DFT results

[PBEsol] LuYOsCu (F-43m), lattice parameters set to LuYOsAg values: average nearest-neighbour interatomic distance = 2.956 Å, average distance from the Cu site to its 8 nearest neighbors = 2.956 Å